Computed values

SrCaAg2 in P4/mmm
functional: PBEsol+SOC
remark: doubtful: the k-mesh, or the interpolation on it, may be too coarse
mean Fermi velocity: 4.931 10⁵ m/s